First-principles data

formula	symmetry	case	method	remark	quadrupole coupling eQVzz/h of ⁶³Cu [MHz]
wurtzite ZnO	P63mc	Cu on Zn's site next to S on O's site, charge 0, spin 1/2, about Cs symmetry, nucleus: Cu with 3 O at 1.91 to 2.12 Å and 1 S at 2.22 Å, part of the defect and with the most spin	PBEsol on HSE06 geometries	not checked against measurements	80.5